formula; system; theory; remark; ΔBE(O 1s) relative to the O mean in the defect-free film [eV]
amorphous In-Ga mixed oxide with a molar In-to-Ga ratio of 1:5; "O atom (of a hydroxyl; neighbours Ga at 1.84 Å (which has 4 O), Ga at 1.89 Å (5 O); H at 1.027 Å; 1.03 Å from the defect) at interstitial H (charge +1; as a hydroxyl; nearest metals Ga at 2.3 Å, Ga at 2.5 Å, In at 2.8 Å, Ga at 2.8 Å and In at 3.3 Å)"; LAK ΔSCF on r2SCAN geometries; "a learned potential made the glass; includes a lasting rearrangement of the glass; without the cell's charged background, about 0.2 eV higher per unit of positive charge"; 1.12